First-principles data

r2SCAN+rVV10 run on clean TiN(100), (cyclopentadienyl)tris(dimethylamido)zirconium adsorbed, 1.16 nm² cell (remark: crowded by its periodic images) finished: nearest-neighbor distance from the molecule's Zr to surface N = 2.37 Å, nearest-neighbor distance from the molecule's N to surface Ti = 2.25 Å, largest Zr-N bond stretch on adsorption = 13 %, q_Bader of the adsorbed molecule = -0.39 e